We ran r2SCAN+rVV10//rev-vdW-DF2 on the reaction SiH2I* → SiHI* + H* on Si-terminated hexagonal MoSi2(10-11) (remark: the same calculation in rev-vdW-DF2 missed its lab check; the surface itself rearranges; no saddle, as the path falls straight to the products) and found that its E_max(proposed path) − E(adsorbed reactant) is 0.04 eV.
When wurtzite AlN with B on 8.33% of the cation sites and La on 8.33% of the cation sites (stress-free, one quasi-random Al40B4La4N48 cell) is calculated with r2SCAN+rVV10, the effective coordination number around Al is 4.0, the d_mean(Al), bond length is 1.901 angstrom, the effective coordination number around B is 3.2, the d_mean(B), bond length is 1.553 angstrom, the effective coordination number around La is 4.0 and the d_mean(La), bond length is 2.312 angstrom.
We ran DD-r2SCAN on a Pd-for-Ga substitution in gallium mononitride (most stable geometry for each charge state) (remark: not checked against measurements) and found that its transition level ε(0/-) measured from the VBM is 2.31 eV, its pressure coefficient of ε(0/-1) − E_V is 8 meV/GPa and its rate of change with pressure of E_C − E_T for the (0/-1) level is 29 meV/GPa.
We ran hybrid DFT (HSE06) on NH_S substitutional complex in monolayer 1T-HfS₂ without substrate and found that its stable defect charge q (E_F = midgap) is 0.00 e and its one and only stable charge state is 0.00 e.